{"formula": "substitutional In on the Si site at the C49-TiSi2(010)/Si(001) interface", "case": "1.69×10¹⁴ atoms/cm²", "xc": "HSE06", "remark": "a nearly equal site gives another shift; the contact is strongly strained; an idealized interface; the same calculation in r2SCAN failed its lab check", "energy relative to the main interface site (in place of Si, in the interior of Si) [eV]": 1.25, "energy relative to the main interface site (in place of Si, in the third atomic layer of Si) [eV]": 0.73, "energy relative to the main interface site (in place of Si, in the first atomic layer of Si) [eV]": 0.00, "energy relative to the main interface site (in place of Si, in the first atomic layer of C49-TiSi2) [eV]": 0.14, "energy relative to the main interface site (in place of Si, in the interior of C49-TiSi2) [eV]": 1.54}
{"formula": "Pb(001) on Ni2B(112) (CuAl2 structure)", "xc": "r²SCAN+rVV10", "work of separation [J/m²]": 2.13, "work of adhesion (at most twice the metal's surface energy) [J/m²]": 0.93, "contact angle [degrees]": 0, "spacing [Å]": 1.54}
{"formula": "MoRh3 on c-BN(001)", "xc": "r²SCAN with HSE06 band edges", "remark": "this method failed its lab check", "electron barrier [eV]": 3.66, "hole barrier [eV]": 2.12}
{"formula": "Ni3Se2(01-12) with a Cu6Sn5(100) overlayer", "xc": "r²SCAN+rVV10", "work of separation [J/m²]": 1.49, "shortest distance across [Å]": 2.33, "contact potential [eV]": -0.31}
{"formula": "LiO(10-12) with a PbSe(100) overlayer", "xc": "r²SCAN+rVV10", "work of separation [J/m²]": 0.69, "shortest distance across [Å]": 2.45, "interface dipole [eV]": 0.41}
{"formula": "SbSi/amorphous HfO2", "xc": "r²SCAN", "remark": "a learned potential made the glass; this method failed a lab check: effective work function on HfO₂", "effective work function [eV]": 4.096}
{"formula": "MgB4(100) on top of tetragonal GeO2(100)", "xc": "r²SCAN+rVV10 with HSE06 band edges", "valence offset (film less substrate) [eV]": 4.83, "conduction offset (film less substrate) [eV]": 1.75}
{"formula": "interface between RuZn3 and O-terminated diamond(001)", "xc": "r²SCAN with HSE06 band edges", "remark": "this method failed its lab check", "electron barrier [eV]": 3.44, "hole barrier [eV]": 1.85}